First-principles data

HISS gives a C dangling bond (backed by three Si) near the interface of nitrided SiO2 on 4H-SiC(11-20) (Δz = 0.8 Å into 4H-SiC from interface 2) (remark: one site in one model; the same calculation in HSE06 failed its lab check) a (0/-1) charge transition level above the VBM of 4H-SiC of 2.18 eV.